{"formula": "ScPt2Zn intermetallic", "sg": "No. 123", "case": "(110) surface plane, 4.7 Å film", "xc": "PET-OMAD-S (machine-learned potential)", "surface energy [J/m²]": 1.19}
{"formula": "hafnium titanium nitride Hf2TiN", "sg": "No. 71", "case": "(010) surface plane, 4.1 Å film", "xc": "r²SCAN+SOC", "surface energy [J/m²]": 1.92}
{"formula": "PtPdNi2 intermetallic", "sg": "No. 166", "case": "(11-20) surface plane, 8.0 Å film", "xc": "DFT-HSE06", "remark": "doubtful: it includes the strain energy of another functional's geometry", "surface energy [J/m²]": 1.87}
{"formula": "La3As2S(100) surface", "sg": "No. 71", "case": "8.5 Å film", "xc": "DFT-HSE06", "remark": "doubtful: it includes the strain energy of another functional's geometry", "surface energy [J/m²]": 1.17}
{"formula": "Nb2CN", "sg": "P3m1", "case": "(11-20) surface, 4.6 Å film", "xc": "DFT-HSE06", "remark": "doubtful: it includes the strain energy of another functional's geometry", "surface energy [J/m²]": 2.83}
{"formula": "cesium bromide CsBr2", "sg": "No. 139", "case": "(100) surface plane, 12.2 Å film", "xc": "sX-LDA", "remark": "doubtful: it includes the strain energy of another functional's geometry", "surface energy [J/m²]": 0.22}
{"formula": "BaSr", "sg": "I41/amd", "case": "(001) surface, 9.6 Å film", "xc": "N12-SX", "remark": "doubtful: it includes the strain energy of another functional's geometry", "surface energy [J/m²]": 0.42}
{"formula": "Nb8Au intermetallic", "sg": "No. 139", "case": "(110) surface plane, 20.5 Å film", "xc": "DFT (LDA)", "remark": "doubtful: it includes the strain energy of another functional's geometry", "surface energy [J/m²]": 2.95}
{"formula": "Fe6Co intermetallic", "sg": "No. 166", "case": "(0001) surface plane, 5.7 Å film", "xc": "DFT-r2SCAN", "remark": "doubtful: it includes the strain energy of another functional's geometry", "surface energy [J/m²]": 2.93}
{"formula": "Sc2TeSe(11-20) surface", "sg": "No. 194", "case": "5.8 Å film", "xc": "DFT-PBEsol", "surface energy [J/m²]": 0.95}
{"formula": "ScVFe2 intermetallic", "sg": "No. 123", "case": "(110) surface plane, 4.1 Å film", "xc": "DFT-r2SCAN", "remark": "doubtful", "surface energy [J/m²]": 1.51}
{"formula": "Hf5C4N(001) surface", "sg": "No. 87", "case": "4.6 Å film", "xc": "DFT-PBEsol", "surface energy [J/m²]": 2.08}
{"formula": "Cs2PbCl2At2(100) surface", "sg": "No. 139", "case": "8.5 Å film", "xc": "DFT-r2SCAN", "surface energy [J/m²]": 0.16}
{"formula": "ThPtIn intermetallic", "sg": "No. 189", "case": "(10-10) surface plane, 19.5 Å film", "xc": "DFT-HSE06", "remark": "doubtful: it includes the strain energy of another functional's geometry", "surface energy [J/m²]": 1.54}
{"formula": "zirconium tantalum aluminum carbide Zr3Ta2AlC2", "sg": "No. 156", "case": "(11-20) surface plane, 6.3 Å film", "xc": "HISS", "remark": "doubtful: it includes the strain energy of another functional's geometry", "surface energy [J/m²]": 2.51}
{"formula": "KAcSeTe(11-20) surface", "sg": "No. 160", "case": "7.0 Å film", "xc": "DFT-r2SCAN", "surface energy [J/m²]": 0.63}
{"formula": "Hf3Fe2Cu intermetallic", "sg": "No. 123", "case": "(110) surface plane, 10.9 Å film", "xc": "DFT-HSE06", "remark": "doubtful: it includes the strain energy of another functional's geometry", "surface energy [J/m²]": 2.31}
{"formula": "Zr2FeIn", "sg": "P4/mmm", "case": "(110) surface, 6.7 Å film", "xc": "DFT-PBEsol", "surface energy [J/m²]": 1.57}
{"formula": "MgTe2", "sg": "Pnnm", "case": "(010) surface, 7.0 Å film", "xc": "HISS+SOC", "remark": "doubtful: it includes the strain energy of another functional's geometry", "surface energy [J/m²]": 0.28}
{"formula": "V4GeSiN2(11-20) surface", "sg": "No. 187", "case": "5.9 Å film", "xc": "DFT (LDA)", "remark": "doubtful: it includes the strain energy of another functional's geometry", "surface energy [J/m²]": 2.49}
{"formula": "Zr3Rh2AuAl3 intermetallic", "sg": "No. 189", "case": "(10-10) surface plane, 6.3 Å film", "xc": "r²SCAN+SOC", "remark": "doubtful: it includes the strain energy of another functional's geometry", "surface energy [J/m²]": 2.12}
{"formula": "ytterbium iron germanide YbFe4Ge2", "sg": "No. 136", "case": "(100) surface plane, 7.1 Å film", "xc": "DFT-r2SCAN", "remark": "doubtful: it includes the strain energy of another functional's geometry", "surface energy [J/m²]": 1.62}
{"formula": "Cd2SeTe", "sg": "I-42d", "case": "(110) surface, 4.4 Å film", "xc": "DFT-PBEsol", "surface energy [J/m²]": 0.25}
{"formula": "HfMoSi4", "sg": "P4/mmm", "case": "(110) surface, 9.1 Å film", "xc": "mBEEF", "remark": "doubtful: it includes the strain energy of another functional's geometry", "surface energy [J/m²]": 1.82}
{"formula": "GaB2P3(100) surface", "sg": "No. 44", "case": "5.1 Å film", "xc": "SevenNet-l3i5 (machine-learned potential)", "surface energy [J/m²]": 0.95}
{"formula": "InSnBi", "sg": "P3m1", "case": "(11-20) surface, 6.8 Å film", "xc": "TM", "remark": "doubtful: it includes the strain energy of another functional's geometry", "surface energy [J/m²]": 0.44}
{"formula": "tungsten titanium carbide WTi3C4", "sg": "No. 139", "case": "(100) surface plane, 8.6 Å film", "xc": "DFT-HSE06", "remark": "doubtful: it includes the strain energy of another functional's geometry", "surface energy [J/m²]": 1.62}
{"formula": "Ti2In5 intermetallic", "sg": "No. 127", "case": "(100) surface plane, 14.9 Å film", "xc": "DFT-PBEsol", "surface energy [J/m²]": 1.31}
{"formula": "CoSn4 intermetallic", "sg": "No. 142", "case": "(001) surface plane, 17.3 Å film", "xc": "DFT (LDA)", "remark": "doubtful: it includes the strain energy of another functional's geometry", "surface energy [J/m²]": 0.68}
{"formula": "strontium calcium germanide SrCa3Ge2", "sg": "No. 26", "case": "(110) surface plane, 8.5 Å film", "xc": "DFT-PBEsol", "surface energy [J/m²]": 0.79}
{"formula": "LiO (lithium peroxide)", "sg": "No. 62", "case": "(110) surface plane, 7.9 Å film", "xc": "DFT (LDA)", "remark": "doubtful: it includes the strain energy of another functional's geometry", "surface energy [J/m²]": 1.06}
{"formula": "hafnium zirconium titanium nitride Hf2ZrTiN4", "sg": "No. 156", "case": "(11-20) surface plane, 7.7 Å film", "xc": "DFT-PBEsol", "surface energy [J/m²]": 2.81}